At the r²SCAN level, CaPdCuAs2 in I-4m2 shows a number of electrons in occupied 4p states per As atom of 4.0 and a DOS-weighted average of E − EF over occupied As 4p states of -4.13 eV.
At the r²SCAN level, BaAsTeO6 in P312, #149 shows a mean atomic volume of 15.3 Å3/atom.
At the r2SCAN+U level, Mn7F18 in P-1 shows a VB effective density of states at 300 K of 3.8e+20 per cm³ and a ΔE to next VB (same spin) of 0.40 eV.
At the HSE level, CuFeICl3 in P1, #1 shows a theoretical band-gap energy of 1.96 eV.
At the r2SCAN+rVV10 level, RbHgAuS2 in P2/c shows an absolute value of the nuclear quadrupole coupling constant of sulfur of 4.90 MHz and a highest-frequency S NQR line of 2.65 MHz.
At the r2SCAN+rVV10 level, Rb2IBr8 in P-1, #2 shows an electron mass 4° off the [101] direction of 3.1 m0 and an electron mass 22° off the [110] direction of 35 m0.
At the r²SCAN level, Li3EuMnN3 in R-3 shows an electron effective mass of 1.50 m0.
According to r²SCAN, GdPaRu2 in P4/mmm, #123 has an imaginary part of the interband dielectric function at 3 eV of 23 and an imaginary part of the interband dielectric function at 5 eV of 11.
According to r2SCAN+rVV10, K2CePu2S6 in C2/m, #12 has a theoretical band gap with SOC of 0.00 eV.
According to HSE, TaV2O6 in Amm2, #38 has a theoretical smallest direct gap of 1.51 eV and a theoretical band gap with SOC of 1.39 eV.
According to r²SCAN, Mg2Rh4GaSn in P4/mmm, #123 has an unscreened free-carrier plasma energy ħω_p of 4.57 eV, a smallest eigenvalue of the unscreened plasma frequency tensor of 4.51 eV, an energy of the lowest-lying plasmon of 17.95 eV, a percentage of solar radiation absorbed by an opaque slab of 45 %, a visible transmittance T_vis at a film thickness of 10 nm of 25 % and a width of the energy range where the principal components of Re ε differ in sign of 0.00 eV.
At the r²SCAN level, CuMg2WO6 in P21/c shows an elastic constant C11 of 262 GPa, an elastic constant C12 of 131 GPa, an elastic constant C13 of 68.4 GPa, an elastic constant C22 of 342 GPa, an elastic constant C23 of 103 GPa and an elastic constant C33 of 121 GPa.
According to r²SCAN, Zr6C2ON3 in C2/m has a nearest-neighbour Zr–N distance of 2.22 Å, a nearest-neighbour Zr–C distance of 2.28 Å and a nearest-neighbour Zr–O distance of 2.38 Å.
According to r²SCAN, Pb2Zn3(PO4)2(TeO3)2 in P2_1/c, #14 has a m*h (28° off [101]) of 1.8 m0, a b-axis hole effective mass of 2.3 m0 and a m*h (24° off [10−1]) of 8.2 m0.
According to r2SCAN+rVV10, C12H18Br4 in Cc has an electron effective mass at 10° from the normal to the bc plane of 2.3 m0, an effective mass of electrons at an angle of 10° to the crystallographic c axis of 6.0 m0 and an effective electron mass in the b direction of 25 m0.
At the r2SCAN+rVV10 level, C32H28MnO10 in P-1 shows a B/G of 2.39, a longitudinal speed of sound of 4.56 km s⁻¹, a vt of 2.36 km s⁻¹, a Debye velocity of 2.64 km s⁻¹, a Debye temperature TD of 371 K and a minimum lattice thermal conductivity of 1.1 W m-1 K-1.